Task: estimate the DFT (r2SCAN) result for H<sub>O</sub> (site 1 of 3) in SiO<sub>2</sub> (silicon dioxide) (Ama2) (1-in-32 replacement).
Answer: net spin moment of the cell 1 μB and largest spin moment on one atom 0.098 μB

Task: estimate the r2SCAN+D4 result for V<sub>Zn</sub><sup>0</sup> (site 3 of 3) in KNaO<sub>4</sub>Zn<sub>3</sub> (Cm) (27-atom supercell).
Answer: net spin moment of the cell 1.99 μB and largest spin moment on one atom 0.698 μB

Task: estimate the hybrid DFT (HSE06) result for a neutral Cu-on-V antisite in VCu5Al2 (Pmmm) (32-atom cell) (remark: doubtful).
Answer: net spin moment of the cell 2.136 μB

Task: estimate the BLYP result for Lu<sub>Pt</sub> in half-Heusler GePtTi (F-43m) (12.5% Lu doping).
Answer: net spin moment of the cell 3 μB

Q: What does hybrid DFT (HSE06) give for S<sub>Se</sub> (site 1 of 3) in Cr<sub>7</sub>Se<sub>8</sub> (C2/m) (1-in-16 replacement)?
A: The net spin moment of the cell is 6.77 μB and the largest spin moment on one atom is 3.510 μB.

Task: estimate the DFT (LDA) result for Sb substituting for Te (site 1 of 4) in In8Te4Se3S (P3m1) (1 in 12) (remark: doubtful).
Answer: net spin moment of the cell 0.010 μB and largest spin moment on one atom 0.001 μB

Task: estimate the vdW-DF-C09 result for F<sub>i</sub><sup>0</sup> in BaLaNO (Pmc2<sub>1</sub>) (32-atom supercell) (remark: doubtful).
Answer: net spin moment of the cell 0.001 μB and largest spin moment on one atom 0.000 μB

Task: estimate the DFT-PBEsol result for Ag<sub>Ti</sub> in tetragonal perovskite lead titanium oxide (1-in-8 replacement) (remark: doubtful: the moment doesn't fit the electron count, so bands are partly filled on this k-mesh).
Answer: net spin moment of the cell 0.852 μB and largest spin moment on one atom 0.329 μB

Q: What does DFT (LDA) give for Ir substituting for Zn in ZnO2 (Pa-3) (1 in 8)?
A: The net spin moment of the cell is 0.997 μB and the largest spin moment on one atom is 0.089 μB.

Q: What does DFT-PBEsol give for Bi<sub>Mn</sub> in thortveitite-type manganous pyrophosphate (1-in-8 replacement) (remark: not the ground state)?
A: The net spin moment of the cell is 36 μB and the largest spin moment on one atom is 4.369 μB.

Q: What does r2SCAN+rVV10 give for Sc-site vanadium in O<sub>2</sub>ScY (R-3m) (1-in-7 replacement) (remark: doubtful: the moment doesn't fit the electron count, so bands are partly filled on this k-mesh)?
A: The net spin moment of the cell is 1.892 μB and the largest spin moment on one atom is 1.488 μB.

Task: estimate the DFT (LDA) result for H<sub>i</sub><sup>0</sup> in MnO<sub>6</sub>SrTe (P312) (27-atom supercell).
Answer: net spin moment of the cell 8 μB and largest spin moment on one atom 2.450 μB

Task: estimate the DFT (LDA) result for Ge<sub>As</sub> in AsIn<sub>4</sub>P<sub>3</sub> (I2<sub>1</sub>2<sub>1</sub>2<sub>1</sub>) (1-in-4 replacement) (remark: doubtful).
Answer: net spin moment of the cell 0.004 μB and largest spin moment on one atom 0.000 μB

Task: estimate the HISS result for Bi substituting for Co in La2CoPtO6 (P21/c) (1 in 4).
Answer: net spin moment of the cell 8 μB and largest spin moment on one atom 2.697 μB

Task: estimate the DFT (LDA) result for a neutral Zn vacancy in MgZn2O3 (P-3m1) (24-atom cell).
Answer: net spin moment of the cell 1.961 μB and largest spin moment on one atom 0.176 μB

Task: estimate the DFT-PBEsol result for Sc<sub>Mg</sub> in MgO<sub>6</sub>Pt<sub>3</sub> (Cmmm) (1-in-4 replacement) (remark: doubtful: the moment doesn't fit the electron count, so bands are partly filled on this k-mesh).
Answer: net spin moment of the cell 0.791 μB and largest spin moment on one atom 0.049 μB

Task: estimate the HSE12 result for V<sub>Al</sub><sup>0</sup> (next to 12 Al) in Al<sub>4</sub>CoCu (P3m1) (24-atom supercell) (remark: doubtful).
Answer: net spin moment of the cell 7.444 μB

Q: What does DFT (LDA) give for F<sub>O</sub> (site 5 of 7) in β-BaO<sub>14</sub>P<sub>4</sub>V<sub>2</sub> (1-in-28 replacement)?
A: The net spin moment of the cell is 9 μB and the largest spin moment on one atom is 2.097 μB.

Q: What does DFT-PBEsol give for As<sub>O</sub> (4-fold site) in hexagonal gadolinium(III) oxide (1-in-18 replacement)?
A: The net spin moment of the cell is 85 μB and the largest spin moment on one atom is 6.879 μB.

Q: What does DFT-PBEsol give for a neutral Cd vacancy (site 4 of 5) in Cd8Se3Te5 (Cm) (32-atom cell) (remark: doubtful: the moment doesn't fit the electron count, so bands are partly filled on this k-mesh)?
A: The net spin moment of the cell is 0.641 μB and the largest spin moment on one atom is 0.122 μB.

Task: estimate the r2SCAN+rVV10 result for Co<sub>Cu</sub> in Cu<sub>2</sub>HfSe<sub>5</sub>Sr<sub>2</sub> (C2/m) (25% Co doping).
Answer: net spin moment of the cell 2 μB and largest spin moment on one atom 1.930 μB

Task: estimate the DFT (r2SCAN) result for Ga substituting for Be in K2SrBe2F8 (R-3m) (1 in 8).
Answer: net spin moment of the cell 1 μB

Q: What does DFT-PBEsol give for V<sub>Cs</sub><sup>0</sup> in Cs<sub>2</sub>Mn<sub>3</sub>Te<sub>4</sub> (Ibam) (36-atom supercell) (remark: not the ground state; doubtful: it relaxed to a cell whose proportions differ from the given one's by over 8%)?
A: The net spin moment of the cell is 59 μB and the largest spin moment on one atom is 4.354 μB.

Q: What does DFT-PBEsol give for As<sub>Al</sub><sup>0</sup> (site 2 of 2) in Al<sub>2</sub>As<sub>4</sub>BGa (R3m) (32-atom supercell) (remark: doubtful)?
A: The net spin moment of the cell is 0.206 μB and the largest spin moment on one atom is 0.031 μB.

Task: estimate the hybrid DFT (HSE06) result for Ca substituting for La (4-fold site) in La3NbO7 (Cmcm) (16.7% Ca).
Answer: net spin moment of the cell 1 μB

Task: estimate the DFT-PBEsol result for S<sub>i</sub><sup>0</sup> in CoGeLi<sub>2</sub>S<sub>4</sub> (Pc) (32-atom supercell).
Answer: net spin moment of the cell 10 μB and largest spin moment on one atom 2.090 μB

Q: What does hybrid DFT (HSE06) give for Be<sub>Ni</sub> in awaruite (FeNi<sub>3</sub>) (1-in-24 replacement) (remark: doubtful)?
A: The net spin moment of the cell is 46.65 μB.

Task: estimate the DFT (r2SCAN) result for Sb-site vanadium (6-fold site) in Sb<sub>4</sub>Te<sub>3</sub> (R-3m) (1-in-16 replacement) (remark: doubtful: the moment doesn't fit the electron count, so bands are partly filled on this k-mesh).
Answer: net spin moment of the cell 2.663 μB and largest spin moment on one atom 2.495 μB

Task: estimate the DFT (r2SCAN) result for a neutral Y vacancy in YLuSc2O6 (R3) (40-atom cell).
Answer: net spin moment of the cell 3 μB and largest spin moment on one atom 0.617 μB

Q: What does DFT (r2SCAN) give for O<sub>F</sub> in KPF<sub>6</sub> (potassium hexafluorophosphate) (R-3) (8.33% O doping)?
A: The net spin moment of the cell is 1 μB and the largest spin moment on one atom is 0.747 μB.

Q: What does r2SCAN+D4 give for Bi<sub>Se</sub> in a sheet of Ga<sub>2</sub>SSe (1-in-8 replacement)?
A: The net spin moment of the cell is 1 μB and the largest spin moment on one atom is 0.251 μB.

Q: What does DFT-PBEsol give for a neutral Zn vacancy (4-fold site) in MgZn3Si2O8 (Imm2) (28-atom cell)?
A: The net spin moment of the cell is 2 μB and the largest spin moment on one atom is 0.283 μB.